Computed values

RPBE at r2SCAN's lattice predicts that Mg on Zn's site next to Si on Ga's site in InGaZnO4 [P2/m] (Ga and Zn ordered in rows, charge +1, C1 symmetry) has a mean distance from Si to 4 O neighbours (for the defect's Si) of 1.677 Å.
transition-state theory on rev-vdW-DF2//r2SCAN+rVV10 predicts that the etch step (*O)SiF3 + Cl2(g) → *OCl + SiClF3(g) (Cl2 breaking the last Si-O back bond; once the site has reacted with 1 HF) on α-quartz SiO2(0001) with a geminal silanol density of 9.7 nm⁻² (1.44 nm² cell) (remark: r2SCAN+rVV10 missed its lab check on barriers; a lower path may exist) has a log10 of the rate of crossing the barrier in s⁻¹ (from the gas at 1 Torr, per free site, 25 °C) of -42.4, a log10 of the rate of crossing the barrier in s⁻¹ (from the gas at 1 Torr, per free site, 250 °C) of -23.5, a log10 of the rate of crossing the barrier in s⁻¹ (from the gas at 1 Torr, per free site, 600 °C) of -13.3, a log10 of the rate constant of crossing the barrier in s⁻¹ (from the adsorbed state, 25 °C) of -35.4 and a log10 of the rate constant of crossing the barrier in s⁻¹ (from the adsorbed state, 250 °C) of -15.5.